Simulation summary

revPBE run on ScGaTa2O8 (Cm) (remark: doubtful: the cell and its end members may not have kept one structure) finished: ΔE_mix vs. Cmc21 ScTaO4 and Cmc21 GaTaO4 = -13.72 meV/atom